First-principles data

Crystal	Space group	Method	Wavenumber of the most intense infrared band [cm^-1]	Intensity of the strongest IR band [km/mol]	IR intensity summed over all modes [km/mol]	Highest LO frequency of the IR-active modes [cm^-1]
FeSbO₂F₂	C2/c	r²SCAN+U and PBEsol+U	307	1220	4912	689
Ba₂HfSe₃S	Immm	r²SCAN+rVV10 and r²SCAN	344	1295	3752	411
cobaltite (cobalt sulfarsenide)	-	DFT (r2SCAN)	298	129	871	407
MgSnAsP	I2₁2₁2₁	r²SCAN+rVV10 and r²SCAN	344	337	1305	373
ZnFeO(PO₄)	Cc	r²SCAN+U and HSE06	643	1147	7109	1144
thallium thiocyanate	Pbcm	DFT (r2SCAN)	2054	960	2162	2081
Sr₂PtTiO₆	I4/m	DFT (r2SCAN)	569	4715	16845	767
KLiN2H4S2O6	P21	DFT (r2SCAN)	3308	462	7553	3496
paraelectric hexagonal YGaO₃	-	DFT (r2SCAN)	337	2519	3815	729
KNaGdTaO5	P4/nmm	r²SCAN and HSE06	331	1840	5414	845
cotunnite-type calcium hydride	-	DFT (r2SCAN)	617	1607	5972	1204
scandium oxysulfide	P6₃/mmc	DFT (r2SCAN)	418	2743	5125	620
AgSnF₅	C2/c	DFT (r2SCAN)	605	298	1409	652
kieserite (MgSO₄·H₂O)	-	DFT (r2SCAN)	3308	2419	7499	3393
Sr₄CuZnW₂O₁₂	P4/m	r²SCAN and HSE06	295	4248	21261	775
Rb3Co(NO3)Cl4	Pnma	r²SCAN+U and HSE06	1408	832	2477	1429
bornhardtite (tricobalt tetraselenide)	-	r²SCAN and HSE06	293	92.5	291	294
SrCaMgF₆	P3̄1c	DFT (r2SCAN)	366	719	2233	528
CAs2O5	P1	r²SCAN+rVV10 and r²SCAN	1647	1606	6940	1716
CaMnTi₂O₆	P4₂mc	r²SCAN+U and HSE06	185	3572	16951	793
SrCuScS3	Cmcm	DFT (r2SCAN)	198	1045	2907	345
Ba₂Bi₂O₅	P2₁/c	DFT (r2SCAN)	197	1309	7503	625
Sr₅Nb₄O₁₅	P3̄c1	DFT (r2SCAN)	219	5214	31679	851
BaAgZnF6	C2	r²SCAN and HSE06	374	466	1911	476